DFT results

tetragonal MgSnAs2 (space group P-4m2, No. 115) was studied in hybrid DFT (HSE06), where its calculated energy band gap equals 0.69 eV.